formula & system & theory & remark & result \\
\hline
gallium zinc oxide (amorphous, 1 Ga per 1 Zn) & Ga atom (bonded to 4 O; 3.77 Å from the defect) at an O vacancy holding one H (charge +1; as H on metal; the missing O was bonded to 2 Ga and 1 Zn; nearest metals Ga at 1.8 Å, Ga at 1.9 Å, Zn at 2.6 Å, Zn at 2.9 Å and Ga at 3.3 Å) & HSE06 on r2SCAN geometries & such values missed their lab check; a learned potential made the glass; the sign means little, as η is near 1 & C_Q (e²qQ/h) of ⁷¹Ga -16.5 MHz \\
NiO (100) surface, no adsorbates & etch step SOCl2(g) → Cl (on 1 Ni) + SOCl (on 2 Ni and 1 O), with the surface's Ni-O parted (SOCl2 breaking its S-Cl bond), periodic surface cell, 1.38 nm² in area & rev-vdW-DF2//r2SCAN+rVV10 & not checked against measurements; no Hubbard U; other bonds change too & E(lowest product found) − E(separated reactants) for the same dissociation (product bonding may differ from the equation) -1.73 eV \\